Computed values

Th2Au (I4/mcm) by GGA-PBEsol => intrinsic resistivity at 300 K 56.0 μΩ·cm
LaCo2B2N (No. 139) by r²SCAN => calculated VBM–CBM gap 0.00 eV
WAs2 (No. 12) by HSE => calculated VBM–CBM gap 0.00 eV
CdTh(PO4)2 (No. 2), temperature: 300 by r²SCAN => κL along the highest-κ direction at room temperature (r2SCAN, BTE) 2.33 W m⁻¹ K⁻¹, average LTC at room temperature excluding isotope scattering, from r2SCAN Boltzmann transport calculations 2.01 W m⁻¹ K⁻¹, 4ph scattering rate Γ_4ph normalised by the total rate for heat-carrying modes at room temperature (BTE with r2SCAN force constants) 11 %, phonon mean free path at 50% cumulative lattice thermal conductivity at room temperature (BTE, r2SCAN) 9.8 nm